crystal; space group; system; method; remark; result
Y2IrNi; Amm2; -; LDA; -; "DOS near EF (about ±0.2 eV) 0.684 states/eV per atom; mean magnitude of the group velocity on the Fermi surface 3.661 10⁵ m/s"
intermetallic YbPdZn; -; film with its surfaces parallel to the (001) planes, approximately 8 Å thick; rev-vdW-DF2; -; DOS near EF (about ±0.2 eV) 0.480 states/eV per atom
intermetallic RhCo2Al3(110); P4/mmm; slab thickness = 4.1 Å; PBEsol; -; "DOS near EF (about ±0.2 eV) 1.266 states/eV per atom; spin polarisation in the vicinity of the Fermi level -53.41 %; max. atomic spin moment ms 0.706 μB"
Sc2ZrN3; Immm; (001) surface, 14.3 Å film; MS-B86bl; -; DOS near EF (about ±0.2 eV) 0.281 states/eV per atom
intermetallic WPt3Ni(001); C2/c; slab thickness = 8.8 Å; WC; -; DOS near EF (about ±0.2 eV) 0.908 states/eV per atom
BaAgSi (barium silver silicide); P6_3/mmc; -; LDA; -; DOS near EF (about ±0.2 eV) 0.830 states/eV per atom
Mo3Ru5; P-6m2; (11-20) surface, 4.1 Å film; PBEsol; -; DOS near EF (about ±0.2 eV) 1.206 states/eV per atom
intermetallic CaMg3Zn(010); P2_1/m; slab thickness = 6.4 Å; HISS; doubtful; DOS near EF (about ±0.2 eV) 0.438 states/eV per atom
intermetallic CoPt3(110); Pmmm; slab thickness = 8.8 Å; PBEsol+SOC; -; "DOS near EF (about ±0.2 eV) 1.350 states/eV per atom; max. atomic spin moment ms 2.010 μB; largest absolute orbital contribution to an atom's magnetic moment 0.101 μB"
CaYS2 (calcium yttrium sulfide); P6_3/mmc; (11-20)-oriented surface, slab thickness = 5.8 Å; r2SCAN; -; DOS near EF (about ±0.2 eV) 0.571 states/eV per atom
Ba4AgIn; P4/mmm; (101) surface, 15.9 Å film; HISS; -; DOS near EF (about ±0.2 eV) 0.922 states/eV per atom
Rh8Ni; I4/mmm; -; HSE03; -; DOS near EF (about ±0.2 eV) 1.224 states/eV per atom